Computed values

| formula | space group | theory | result | measured |
|---|---|---|---|---|
| GeSiO4 | P21 | GGA-PBE | theoretical lowest direct band-gap energy E_dir 4.142 eV | - |
| MoB2 | P63/mmc | PET-MAD-S 1.6 (machine-learned potential) | formation energy from the elements -0.46 eV per atom | MoB2 (hexagonal, P6/mmm): formation enthalpy -96.2 kJ/mol (298 K) |